1. C10H17N3O5S (P21, monoclinic): r2SCAN+rVV10 mean Bader charge on carbon atoms 0.36 e, mean Bader charge on hydrogen atoms 0.34 e, mean Bader charge on oxygen atoms -1.23 e, mean Bader charge on nitrogen atoms -1.01 e, mean Bader charge on sulfur atoms -0.16 e
2. Pt3Ga (P4/mbm, tetragonal): r²SCAN mean Bader charge on platinum atoms -0.33 e, mean Bader charge on gallium atoms 1.00 e
3. Hf6ON (P-31c, trigonal): r²SCAN mean Bader charge on hafnium atoms 0.59 e, mean Bader charge on oxygen atoms -1.52 e, mean Bader charge on nitrogen atoms -2.00 e
4. Li4Co3Mn(PO4)4 (Pm, monoclinic): r2SCAN+U mean Bader charge on lithium atoms 0.91 e, mean Bader charge on cobalt atoms 1.48 e, mean Bader charge on manganese atoms 1.60 e, mean Bader charge on phosphorus atoms 3.86 e, mean Bader charge on oxygen atoms -1.57 e
5. CsAlBr4 (Pnma, orthorhombic): r2SCAN+rVV10 mean Bader charge on cesium atoms 0.88 e, mean Bader charge on aluminum atoms 2.37 e, mean Bader charge on bromine atoms -0.81 e
6. La2Pt4Al3Sn (P-4m2, tetragonal): r²SCAN mean Bader charge on lanthanum atoms 1.66 e, mean Bader charge on platinum atoms -2.26 e, mean Bader charge on aluminum atoms 1.79 e, mean Bader charge on tin atoms 0.37 e
7. Ag5SF4 (I4/m, tetragonal): r²SCAN mean Bader charge on silver atoms 0.73 e, mean Bader charge on sulfur atoms -0.60 e, mean Bader charge on fluorine atoms -0.76 e
8. Ni3CoS4 (P-43m): r²SCAN mean Bader charge on nickel atoms 0.54 e, mean Bader charge on cobalt atoms 0.62 e, mean Bader charge on sulfur atoms -0.56 e
9. ScMn6Al6 (Imm2, orthorhombic): r²SCAN mean Bader charge on scandium atoms 1.53 e, mean Bader charge on manganese atoms -0.68 e, mean Bader charge on aluminum atoms 0.42 e
10. Ho3Ir3Ga8 (Immm, orthorhombic): r²SCAN mean Bader charge on holmium atoms 1.61 e, mean Bader charge on iridium atoms -1.27 e, mean Bader charge on gallium atoms -0.13 e
11. YPSe2S2 (P-1, triclinic): r2SCAN+rVV10 mean Bader charge on yttrium atoms 1.99 e, mean Bader charge on phosphorus atoms 1.09 e, mean Bader charge on selenium atoms -0.65 e, mean Bader charge on sulfur atoms -0.89 e
12. FePt5P (P4/mmm, tetragonal): r²SCAN mean Bader charge on iron atoms 1.10 e, mean Bader charge on platinum atoms -0.28 e, mean Bader charge on phosphorus atoms 0.32 e
13. trigonal K3NaCr2O8: r²SCAN mean Bader charge on potassium atoms 0.88 e, mean Bader charge on sodium atoms 0.89 e, mean Bader charge on chromium atoms 2.17 e, mean Bader charge on oxygen atoms -0.98 e
14. C32H36Al2Cl2CrN2S2 (P-1, triclinic): r2SCAN+rVV10 mean Bader charge on nitrogen atoms -1.45 e, mean Bader charge on hydrogen atoms 0.02 e, mean Bader charge on chromium atoms 1.33 e, mean Bader charge on aluminum atoms 2.37 e, mean Bader charge on carbon atoms -0.08 e, mean Bader charge on sulfur atoms 0.15 e
15. La2Rh2AsPO2 (P4mm, tetragonal): r²SCAN mean Bader charge on lanthanum atoms 2.00 e, mean Bader charge on rhodium atoms -0.25 e, mean Bader charge on arsenic atoms -0.40 e, mean Bader charge on phosphorus atoms -0.41 e, mean Bader charge on oxygen atoms -1.35 e
16. Rh4PdB2 (Ima2): r²SCAN mean Bader charge on rhodium atoms -0.10 e, mean Bader charge on palladium atoms -0.13 e, mean Bader charge on boron atoms 0.27 e